Computed values

HfO2 (space group Pca21), C on O's site next to Sc on Hf's site, charge -1, at a 3-fold site of O, C1 symmetry, local vibrational mode: the only one by HSE06 at r²SCAN's lattice (remark: its lab check passed, but had no case like this; the structure may be metastable in r2SCAN; may lie within the host's longitudinal optical band) → harmonic vibrational frequency 852 cm-1
(101)-oriented alpha-cristobalite SiO₂ with 4.9 Q3 Si-OH surface sites per nm², band of the antisymmetric C-H stretch of CH3 bonded to N (the higher in wavenumber of 2 such; one mode per cell) at the reacting site after the step O-Hf(C5H5)(NMe2)2* → O-HfH(C5H5)(NMe2)* + MeN=CH2 (earlier: HfCp(NMe2)3 binds at O-H and loses NMe2 as HNMe2), in-plane cell area of 1.6 nm² by GGA-PBEsol (remark: such values missed their lab check in r2SCAN+rVV10; the product may have lower forms) → harmonic frequency 3036 cm-1
hydroxylated α-Al₂O₃(0001) slab bearing 15.3 bridging OH per square nanometer of surface, band of the rock of CH3 bonded to Si (mixed with the bend of OH bonded to two Al; the 2nd highest in wavenumber of 3 such; 2 modes per cell) at the reacting site after the step O-H* + SiMe3Cl → O-SiMe3* + HCl, in-plane cell area of 1.4 nm² by HSE06-D3(BJ) (remark: such values missed their lab check in r2SCAN+rVV10; the product may have lower forms) → intensity-weighted average harmonic wavenumber 769 cm-1
H/Si(100)-(2×1) at 1 ML coverage (one H on each dimerized Si), band of the bend of CH bonded to two C and Hf (mixed with the C-C stretch of CH bonded to two C and Hf; the highest in wavenumber of 6 such; 2 modes per cell) at the reacting site after the step Si-H* + HfCp(NMe2)3 → Si-Hf(C5H5)(NMe2)2* + HNMe2, in-plane cell area of 1.2 nm² by rev-vdW-DF2 (remark: the product may have lower forms) → intensity-weighted average harmonic wavenumber 1423 cm-1
monoclinic ZrO2 (space group P21/c), vacancy of O next to interstitial H, charge -1, at a 4-fold site of O, C1 symmetry, local vibrational mode: the 2nd highest of 2 by HSE06 at r²SCAN's lattice (remark: the structure may be metastable in r2SCAN) → ω_harm (72-site cell, 1 k-point) 1114 cm-1
bixbyite In₂O₃, hydrogen at an interstitial site (Hᵢ), charge +1, C1 symmetry, local vibrational mode: the 3rd highest of 4, a bend or wag of H across its bond to O by HSE06 at r²SCAN's lattice → harmonic vibrational frequency 911 cm-1
wurtzite GaN, defect pair of a substitutional lithium impurity at the gallium site and a substitutional silicon impurity at the gallium site (LiGa–SiGa), charge -1, Cs symmetry, local vibrational mode: the 3rd highest of 5 found about its light atoms by HSE06 at r²SCAN's lattice (remark: further local modes may be missing; may lie within the host's longitudinal optical band) → harmonic vibrational frequency 765 cm-1
monoclinic HfZrO₄ (space group Pc), defect pair of a substitutional silicon impurity at the hafnium site and hydrogen at an interstitial site (Si_Hf–Hᵢ), polar orthorhombic phase, Hf and Zr in alternate (001) planes, charge +1, C1 symmetry, local vibrational mode: the highest of 2, mainly a stretch of O-H by HSE06 at r²SCAN's lattice (remark: the structure may be metastable in r2SCAN) → harmonic vibrational frequency 3610 cm-1